First-principles data

formula  symmetry  case  method  remark  result
gallium nitride (GaN)  -  (Ge_Ga–V_Ga) defect complex, charge -1, spin 1/2, about Cs symmetry, nucleus: Ga with 4 N at 1.92 to 1.97 Å, 1.92 Å from the atom with the most spin  r²SCAN on HSE06 geometries  -  ⁶⁹Ga nuclear quadrupole coupling eQV_zz/h 13.7 MHz; spin-up minus spin-down electron count in the atom's Voronoi cell -0.006 electrons
β-Ga2O3  C2/m  W_Ga defect, charge +2, spin 1/2, on the Ga site with 6 O at a mean 2.00 Å, about Cs symmetry, nucleus: Ga with 6 O at 1.90 to 2.12 Å, 3.14 Å from the atom with the most spin, mean of 2 alike  DFT-HSE06  -  ⁶⁹Ga nuclear quadrupole coupling eQV_zz/h 13.6 MHz; quadrupolar asymmetry parameter η_Q 0.44; spin-up minus spin-down electron count in the atom's Voronoi cell 0.014 electrons; local s-channel spin population (PAW-sphere projection) 0.010 electrons; PAW-sphere p spin population of the atom 0.006 electrons; N_d↑ − N_d↓ in the atom's PAW sphere 0.001 electrons
indium gallium zinc oxide (InGaZnO4)  P2/m  N_O defect, Ga and Zn ordered in rows, charge +1, spin 1, on the O site with 2 Ga and 2 Zn at a mean 1.99 Å, about Cs symmetry, nucleus: Ga with 4 O at 1.87 to 2.19 Å and 1 N at 1.95 Å, 1.95 Å from the atom with the most spin  PBEsol on HSE06 geometries  this charge is never the stable one  ⁶⁹Ga nuclear quadrupole coupling eQV_zz/h 11.8 MHz; spin-up minus spin-down electron count in the atom's Voronoi cell -0.005 electrons